Formula & Symmetry & Theory & Result \\
\hline
CrAu3 & I4/mmm & PBEsol & longitudinal sound velocity v_l (polycrystalline) 3.738 km s⁻¹; aggregate shear-wave velocity V_S 1.750 km s⁻¹; θ_D^el 231.2 K \\
Ca3CdNb2O9 & P-3m1 & PBEsol+SOC & computed minimum direct band gap 2.842 eV \\